Calculated properties

## TaRhPt2 (No. 123)
DFT-HSE06 results
remark: doubtful: it includes the strain energy of another functional's geometry
E_f: -0.84 eV/atom

## Ni3PdIn8 (Pm-3m)
DFT-HSE06 results
E_f: -0.29 eV/atom

## Sn4S5Se3 (P3m1)
rVV10 results
E_f: -0.41 eV/atom

## Cd4SnSSe4 (No. 160)
PET-MAD-S 1.6 (machine-learned potential) results
E_f: -0.62 eV/atom

## SrMgAu2Al2 (P-3m1)
DFT-r2SCAN results
E_f: -0.64 eV/atom

## wurtzite mercuric sulfide
rev-vdW-DF2 results
E_f: -0.17 eV/atom
measured: HgS (α (cinnabar), P3121): formation enthalpy = -58.2 kJ/mol (298 K)

## K2MgSiS4 (I-42m)
r2SCAN+D3(BJ)-ATM results
E_f: -1.44 eV/atom

## Fe3CoSn8 (No. 89)
vdW-DF-C09 results
remark: not the ground state; doubtful: it includes the strain energy of another functional's geometry
E_f: 0.02 eV/atom